{"compound": "MgSc5Cu3Ni3", "space_group": "Imm2", "method": "DFT-PBEsol", "mean atomic volume [Å³ per atom]": 15.7}
{"compound": "CaCdPH", "space_group": "#186", "system": "under biaxial strain of -2% in the (0001) plane", "method": "TASK", "hole effective mass (harmonic mean over directions) [m0]": 0.557}
{"compound": "cesium hexachlorostannate", "space_group": "#139", "system": "initially P4/mnc", "method": "DFT-PBEsol", "formation energy from the elements [eV per atom]": -1.62}
{"compound": "CoPtCu₅", "space_group": "#8", "system": "+2% biaxial (001) strain at constant perpendicular cell length", "method": "vdW-DF-cx", "DOS within ~0.2 eV of E_F [states/eV per atom]": 0.738, "electron spin polarization in an energy window around E_F [%]": -55.59, "largest single-site spin moment (m_max) [μB]": 1.591}
{"compound": "In₇GaP₅Sb₃", "space_group": "#160", "system": "+1.5% biaxial (0001) strain at constant perpendicular cell length", "method": "DFT-PBEsol", "energy difference ΔE with respect to the unstrained lattice [meV per atom]": 5.083, "average in-plane stress (tensile positive) [GPa]": 1.883}
{"compound": "WCo₄Rh₄", "space_group": "#8", "method": "DFT-r2SCAN", "DOS within ~0.2 eV of E_F [states/eV per atom]": 1.025, "electron spin polarization in an energy window around E_F [%]": -44.59, "largest single-site spin moment (m_max) [μB]": 1.926}
{"compound": "KAgC2", "space_group": "P42/mmc", "method": "DFT-PBEsol", "elastic stiffness constant C33 [GPa]": 13.91, "elastic stiffness constant C44 [GPa]": 1.43, "Voigt-Reuss-Hill Poisson ratio ν_VRH": 0.307}
{"compound": "Ti₂TaNbCu₂Al₁₀", "space_group": "#139", "method": "DFT (LDA)", "remark": "doubtful: it includes the strain energy of another functional's geometry", "formation energy from the elements [eV per atom]": -0.25}
{"compound": "Mo₂W₅", "space_group": "#166", "method": "OFR2", "mean atomic volume [Å³ per atom]": 15.7}
{"compound": "Mg₂Sb₂O₇", "space_group": "#12", "method": "AK13", "electron effective mass [m0]": 0.50}
{"compound": "arsenic trichloride", "space_group": "#148", "system": "at 3 GPa", "method": "B1WC", "theoretical smallest direct gap [eV]": 4.646}
{"compound": "Zr₄Pt₇Ge₆", "space_group": "#229", "method": "PET-OMat-S (machine-learned potential)", "mean atomic volume [Å³ per atom]": 17.3}